DFT results

Compound; Symmetry; Case; Theory; Remark; Result
Ge(111), with one H on each top Ge atom, after adsorbing 7.2 O per nm²; -; 1.25 nm² cell; rev-vdW-DF2//r2SCAN+rVV10; r2SCAN+rVV10 missed its lab check on level shifts; modification-induced vacuum level shift, measured against the potential deep inside the slab 0.47 eV
Ru; P63/mmc; Mn_Ru–Mn_Ru defect pair, 96-site supercell, 2.67 Å apart, on lattice sites 2.65 Å apart, sharing 4 host neighbours, antiparallel moments; r2SCAN; "not checked against measurements; the functionals find different magnetic states; this functional magnetizes the host in some of these cells, perhaps spuriously"; energy of the parallel-moment state relative to this magnetic state 0.153 eV
Pt_6 cluster on 1L-MoTe2; -; lowest form found, unreacted with the surface; HSE06+D3(BJ)//r2SCAN+rVV10; "the same calculation in r2SCAN+rVV10 missed its lab check; rests on an intact structure that is metastable against reacting with the surface; the program warned about an electronic state"; "energy gain per atom on clustering of isolated adatoms (positive if clustering is favorable) 0.34 eV; Eb/n relative to isolated gas-phase atoms (positive = bound) 3.97 eV; binding energy relative to separate adsorbed clusters of 4 and 2 atoms (positive if bound) 0.47 eV"
electrode reaction [WOF(OH)3]⁻ + H2O + H⁺ + e⁻ ⇄ [WF(OH)4(H2O)]⁻ (aqueous); -; -; r2SCAN-D4/SMD//B3LYP-D4 with 12 explicit outer waters; the method's mean absolute error on like measurements is 0.30 V; E° vs SHE -1.14 V